Compound & Space group & Case & Functional & Remark & Result \\
\hline
a single Ag adatom on bare TiN(111), ending in Ti & - & - & transition-state theory on r2SCAN+rVV10 with rev-vdW-DF2's prefactor & this method missed its lab check on barriers; the program warned about an electronic state; the slab's magnetism may be an artefact; only a scale, as the barrier is under 3 kT & site-to-site jump frequency per path along the easiest direction at 25 °C 5.8e+10 s⁻¹; site-to-site jump frequency per path along the easiest direction at 100 °C 1e+11 s⁻¹; site-to-site jump frequency per path along the easiest direction at 250 °C 2e+11 s⁻¹; site-to-site jump frequency per path along the easiest direction at 400 °C 2.9e+11 s⁻¹ \\
yttrium-doped wurtzite AlN (50% of cation sites) & - & zero stress, single Al24Y24N48 SQS, lowest-energy unconstrained switching path found, 48 f.u. reversed & PBEsol & not checked against measurements & polarization reversal barrier 29.7 meV per formula unit \\
H-Si(100) (2×1, singly terminated dimer atoms) relative to a-SiO2 at a surface OH coverage of 4.1 nm⁻² & - & initial uptake of GeCl4 with no inhibitor, precursor pressure of 10 Pa & transition-state theory on r2SCAN+rVV10 (no better than guessing on published processes) & this method missed its lab check on sticking probabilities; first steps on ideal surfaces, not a film's selectivity; one patch of a glass that a learned potential made; the limits are for a further step that takes 1 s or no time; the reference surface relaxed to a lower form; the slab has a lower form; this approach missed its lab check on selectivity; uptake on SiO2 may be too high & lower-bound log10 uptake selectivity (rate on H-terminated Si over rate on SiO2) at 400 °C -5.6; upper bound on log10 of the ratio of the uptake rate on H-terminated Si to that on SiO2 at 400 °C -4.5 \\
c-BAs & - & Fe dopant on a B site, charge state +1 & r²SCAN & - & Fe self-force constant (same in all directions) 21.3 eV/Å² \\
one Pd atom on free-standing pristine graphene, at 6% biaxial tension & - & - & rev-vdW-DF2 on r2SCAN+rVV10 geometries & not checked against measurements & out-of-plane migration barrier through the layer from the landing site 5.66 eV \\
tetragonal (P42/nmc) ZrO2 with Al on 6.25% of the cation sites and compensating vacancies on 1.56% of the O sites & - & clamped to the polar phase's (111) plane at +3% biaxial strain, in its own lowest orientation, one quasi-random Zr30Al2O63 cell & LDA & not checked against measurements; the tetragonal cell is distorted, and is tetragonal only on average & mean high-frequency relative permittivity 5.33 \\
LiTaO3 & R3c & LiNbO3-type, equibiaxial tensile strain in the (10-10) plane, relaxed along the plane normal & r²SCAN & - & initial slope of the equibiaxial stress–strain curve 314 GPa \\
ZnInGaO4 & R3m & S dopant on an O site, ordered structure, O site coordinated by 1 Ga and 3 Zn, neutral charge state, defect concentration 1×10²⁰ cm⁻³, 300 K, RTA & PBEsol (partly with r2SCAN force constants) + T-matrix and Boltzmann transport & the same calculation in r2SCAN missed its lab check; the real, disordered material conducts heat much less well & phonon frequency at 50% cumulative lattice thermal conductivity 1.4 THz; phonon mean free path at 50% cumulative thermal conductivity 250 nm \\